Calculated properties

formula, system, theory, remark, result
"initially bare Al(111), after adsorbing 1.2 F per nm²", "reaction 1/2 F2(g) → F(surface), 0.83 nm² cell", RPBE//r2SCAN+rVV10, r2SCAN+rVV10 missed its lab check, "coverage-averaged reaction energy, 0 → this coverage -3.84 eV"
initially unpassivated nickel (100) surface with hydrogen adsorbed to an areal density of 4.2 atoms/nm², "reaction 1/2 H2(g) → H(surface), 0.96 nm² cell", RPBE//r2SCAN+rVV10, "r2SCAN+rVV10 missed its lab check; a rebuilt layer, which a real surface needn't reach; its electronic state is in doubt", "coverage-averaged reaction energy, 0 → this coverage -0.44 eV; average reaction energy from 1.0 per nm² to this coverage -0.47 eV"
"rearranged form of bare β-Si3N4(0001), after replacing 5.3 N per nm² by 3 F each", "reaction N(surface) + 3 HF(g) → 3 F(surface) + NH3(g), 1.50 nm² cell", HSE06//r2SCAN+rVV10, "not checked against measurements; a rebuilt layer, which a real surface needn't reach; its edge-sharing tetrahedra may be unusually reactive", "coverage-averaged reaction energy, 0 → this coverage -5.37 eV; average reaction energy from 4.0 per nm² to this coverage -2.73 eV"
initially unpassivated copper (110) surface with bromine adsorbed to an areal density of 16.7 atoms/nm², "reaction 1/2 Br2(g) → Br(surface), 0.72 nm² cell", rev-vdW-DF2//r2SCAN+rVV10, "r2SCAN+rVV10 missed its lab check; a rebuilt layer, which a real surface needn't reach", "coverage-averaged reaction energy, 0 → this coverage -1.25 eV; average reaction energy from 11.2 per nm² to this coverage -0.78 eV"
surface formed by adsorbing HCl on bare AlN(10-10) at an areal density of 9.7 nm⁻², "reaction HCl(g) → HCl(surface, split or whole), 0.93 nm² cell", rev-vdW-DF2//r2SCAN+rVV10, "not checked against measurements; a rebuilt layer, which a real surface needn't reach", "coverage-averaged reaction energy, 0 → this coverage -2.15 eV; average reaction energy from 6.5 per nm² to this coverage -0.44 eV"
"initially bare bixbyite In2O3(111), after replacing 5.1 O per nm² by 2 F each", "reaction O(surface) + F2(g) → 2 F(surface) + 1/2 O2(g), 1.78 nm² cell", RPBE//r2SCAN+rVV10, "not checked against measurements; a rebuilt layer, which a real surface needn't reach", "coverage-averaged reaction energy, 0 → this coverage -4.13 eV"
"partially F-substituted Si(100)-(2×1) with one OH and one H per dimer and all OH on the same side of the row, 2.5 OH nm⁻² exchanged for F", "reaction OH(surface) + 1/2 F2(g) → F(surface) + 1/2 O2(g) + 1/2 H2(g), 1.18 nm² cell", HSE06//r2SCAN+rVV10, r2SCAN+rVV10 missed its lab check on metals, "coverage-averaged reaction energy, 0 → this coverage -0.65 eV"
"F-covered Ge(100) at 9.4 F atoms/nm², starting from the clean p(2×2) buckled-dimer surface", "reaction F(g) → F(surface), 1.28 nm² cell", HSE06//r2SCAN+rVV10, "r2SCAN+rVV10 missed its lab check on metals; a rebuilt layer, which a real surface needn't reach", "coverage-averaged reaction energy, 0 → this coverage -4.27 eV"
"rearranged fluorinated (10-10)-oriented wurtzite ZnO surface with F, after adsorption of 3.0 × 10¹⁴ HF molecules/cm²", "reaction HF(g) → HF(surface, split or whole), 1.34 nm² cell", r2SCAN+rVV10, "not checked against measurements; a rebuilt layer, which a real surface needn't reach", "coverage-averaged reaction energy, 0 → this coverage -1.36 eV; average reaction energy from 1.5 per nm² to this coverage -1.23 eV"
initially unpassivated silver (100) surface with bromine adsorbed to an areal density of 6.0 atoms/nm², "reaction HBr(g) → Br(surface) + 1/2 H2(g), 1.33 nm² cell", r2SCAN+rVV10, this method missed its lab check, "coverage-averaged reaction energy, 0 → this coverage -1.52 eV"
initially clean α-Al2O3(0001) surface after adsorption of 7.3 HCl molecules per nm², "reaction HCl(g) → HCl(surface, split or whole), 1.37 nm² cell", RPBE//r2SCAN+rVV10, "not checked against measurements; a rebuilt layer, which a real surface needn't reach", "coverage-averaged reaction energy, 0 → this coverage -1.14 eV; average reaction energy from 5.1 per nm² to this coverage -0.09 eV"
"NiO(100) from a bare start, with 2.9 O per nm² substituted, each by 2 Cl", "reaction O(surface) + 2 HCl(g) → 2 Cl(surface) + H2O(g), 1.38 nm² cell", RPBE//r2SCAN+rVV10, "not checked against measurements; a rebuilt layer, which a real surface needn't reach", "coverage-averaged reaction energy, 0 → this coverage -1.16 eV; average reaction energy from 0.7 per nm² to this coverage -1.24 eV"
"TiN(111), with a full layer of O in the places of the next N, after adsorbing 6.5 F per nm²", "reaction 1/2 F2(g) → F(surface), 0.93 nm² cell", RPBE//r2SCAN+rVV10, "not checked against measurements; a rebuilt layer, which a real surface needn't reach", "coverage-averaged reaction energy, 0 → this coverage -3.45 eV; average reaction energy from 3.2 per nm² to this coverage -2.82 eV"
"initially bare amorphous InGaZnO4, after replacing 1.7 O per nm² by S", "reaction O(surface) + H2S(g) → S(surface) + H2O(g), 1.16 nm² cell", HSE06//r2SCAN+rVV10, not checked against measurements; one patch of a glass that a learned potential made, "coverage-averaged reaction energy, 0 → this coverage -1.43 eV; average reaction energy from 0.9 per nm² to this coverage -1.38 eV"
"hydroxylated monoclinic HfO2(-111) with terminal and bridging OH coverages of 2.3 and 2.3 per nm², in which 4.6 OH per nm² have been replaced by Cl", "reaction OH(surface) + 1/2 Cl2(g) → Cl(surface) + 1/2 O2(g) + 1/2 H2(g), 1.31 nm² cell", RPBE//r2SCAN+rVV10, not checked against measurements, "coverage-averaged reaction energy, 0 → this coverage 1.30 eV"
"rearranged form of bare C54-TiSi2(001), after adsorbing 11.5 H per nm²", "reaction 1/2 H2(g) → H(surface), 1.57 nm² cell", rev-vdW-DF2//r2SCAN+rVV10, "not checked against measurements; a rebuilt layer, which a real surface needn't reach", "coverage-averaged reaction energy, 0 → this coverage -0.16 eV; average reaction energy from 7.7 per nm² to this coverage -0.12 eV"
"α-cristobalite SiO2(101) with 4.9 single silanols per nm², after replacing 3.7 OH per nm² by F", "reaction OH(surface) + HF(g) → F(surface) + H2O(g), 1.63 nm² cell", HSE06//r2SCAN+rVV10, not checked against measurements, "coverage-averaged reaction energy, 0 → this coverage -0.37 eV; average reaction energy from 2.5 per nm² to this coverage -0.36 eV"
initially unpassivated iridium (111) surface with bromine adsorbed to an areal density of 5.2 atoms/nm², "reaction Br(g) → Br(surface), 0.76 nm² cell", rev-vdW-DF2//r2SCAN+rVV10, r2SCAN+rVV10 missed its lab check, "coverage-averaged reaction energy, 0 → this coverage -2.94 eV"
initially clean InP(110) after adsorption of 12.2 F atoms per nm², "reaction 1/2 F2(g) → F(surface), 1.47 nm² cell", rev-vdW-DF2//r2SCAN+rVV10, "r2SCAN+rVV10 missed its lab check on metals; a rebuilt layer, which a real surface needn't reach", "coverage-averaged reaction energy, 0 → this coverage -3.29 eV; average reaction energy from 10.9 per nm² to this coverage -3.28 eV"
"Si0.5Ge0.5(100)-2×1 with one H per dimer atom, post-replacement of 0.8 H/nm² with F", "reaction H(surface) + HF(g) → F(surface) + H2(g), 1.23 nm² cell", RPBE//r2SCAN+rVV10, r2SCAN+rVV10 missed its lab check on metals; one random arrangement of the alloy, "coverage-averaged reaction energy, 0 → this coverage -0.85 eV"
"initially bare Ru(0001), after adsorbing 15.9 Cl per nm²", "reaction 1/2 Cl2(g) → Cl(surface), 0.76 nm² cell", rev-vdW-DF2//r2SCAN+rVV10, "r2SCAN+rVV10 missed its lab check; a rebuilt layer, which a real surface needn't reach", "coverage-averaged reaction energy, 0 → this coverage -1.40 eV; average reaction energy from 11.9 per nm² to this coverage -0.09 eV"
"oxygen-modified ML MoS2 (0.7 S/nm² replaced, each by 2 O)", "reaction S(surface) + 2 H2O(g) → 2 O(surface) + H2S(g) + H2(g), 1.40 nm² cell", HSE06//r2SCAN+rVV10, not checked against measurements, "coverage-averaged reaction energy, 0 → this coverage 3.67 eV"
initially clean NiAl(110) after adsorption of 17.3 S atoms per nm², "reaction 1/2 S2(g) → S(surface), 0.92 nm² cell", RPBE//r2SCAN+rVV10, "r2SCAN+rVV10 missed its lab check; a rebuilt layer, which a real surface needn't reach; r2SCAN+rVV10's magnetism here may be an artefact", "coverage-averaged reaction energy, 0 → this coverage -1.38 eV; average reaction energy from 13.0 per nm² to this coverage -1.26 eV"
"fluorine-covered rutile SnO2(110) carrying 4.7 terminally bound and 4.7 bridge-bonded F per nm², onto which 3.1 HF per nm² have been adsorbed", "reaction HF(g) → HF(surface, split or whole), 1.29 nm² cell", HSE06//r2SCAN+rVV10, "not checked against measurements; a rebuilt layer, which a real surface needn't reach; sensitive to the slab's thickness", "coverage-averaged reaction energy, 0 → this coverage -0.42 eV; average reaction energy from 1.6 per nm² to this coverage -0.58 eV"